Calculated properties

La<sub>3</sub>Au<sub>2</sub>Zn<sub>2</sub>Si<sub>4</sub> (Immm) | r2SCAN meta-GGA | V/N: 21.1 Å³/atom